Computed values

According to r2SCAN meta-GGA, Nb self-diffusion along the Σ5 (310)[001] symmetric tilt grain boundary in bcc Nb (remark: this method missed its lab check; may depend on the cell's width) has an energy barrier for migration of niobium self-interstitials parallel to [13̄0] of 1.23 eV.